Simulation summary

## wurtzite gallium nitride, Ag_Ga, spin-1/2 defect with charge -1 in a roughly C_3v configuration
DD-PBE0 on HSE06 geometries results
total spin population on the Ag atoms: 0.32 electrons
total spin population on the Ga atoms: 0.01 electrons
total spin population on the N atoms: 0.68 electrons